First-principles data

Formula; Space group; System; Method; Work function φ [eV]
Ti2IrPd2; I4/mmm; (001) surface; r²SCAN; 4.72
InPt2Sr2(1 1 0); #15; -; r2SCAN+rVV10; 2.36
PtPdLaBa(0 0 1); #59; -; r2SCAN+rVV10; 2.03
B33 HfNi; Cmcm; (111) surface, no spin; r²SCAN; 4.06
δ′-LiAl3; Pm-3m; (221) surface; r²SCAN; 3.99
Ti3Nb2Ru2; R-3m; (10-14) surface; r²SCAN; 3.63
Ti4Hf15C16As4(0001); #166; -; r2SCAN+rVV10; 5.72
GaCu2O4(1 1 2); #141; -; r²SCAN; 5.88